Simulation summary

amorphous InGaZnO4 with a low mass density of 4.75 g cm⁻³, In atom (bonded to 5 O; 3.14 Å from the defect) at an O vacancy holding one H (charge -1; as H on metal; the missing O was bonded to 1 In, 1 Ga and 1 Zn; nearest metals In at 1.7 Å, Zn at 1.8 Å, Ga at 2.3 Å, In at 3.7 Å and In at 4.2 Å)
functional: LAK on r²SCAN geometries
remark: such values missed their lab check, which had only other elements; a learned potential made the glass; metals trap two of the electrons, and in HSE06 such forms are almost never as stable as charge +1
C_Q(¹¹⁵In): 137 MHz